First-principles data

At the HSE06+D3 level, SiSe$_{2}$ (Ibam) (under an applied pressure of 6 GPa) shows a longest distance from Si to its first shell of neighbours of 2.252 Å and a change in volume of -25.09 %.

At the r²SCAN level, Sn9Ge3Si8 (C2) (-1% uniaxial strain along [001]) shows a longest distance from Si to its first shell of neighbours of 2.611 Å and a mean transverse strain of 0.290 %.

At the r²SCAN level, TiIrSi (Pnma) (at 10 GPa) shows a longest distance from Si to its first shell of neighbours of 2.681 Å and a change in volume of -3.991 %.

At the r²SCAN level, NbZrSiGe (Pmmm) (biaxial ε$_{∥}$ = -1%, (100) plane) shows a longest distance from Si to its first shell of neighbours of 2.681 Å and a strain normal to the (100) plane of 0.892 %.